Calculated properties

hydroxylated (101) face of α-cristobalite SiO$_{2}$ with 4.9 OH nm⁻² present as single silanols, band of the bend of OH bonded to Si (mixed with the Si-O stretch of OH bonded to Si; motion of the slab's own bonds; 2 modes per cell) at the reacting site before the step O-HfI3* + H → O-HfI2* + HI (earlier: HfI4 binds at O-H and loses I as HI), lateral cell size 1.6 nm² by r2SCAN+rVV10 (remark: less sure, as it couples to atoms that were held) -> fraction of the band's vibrational character from the assigned motion 62 %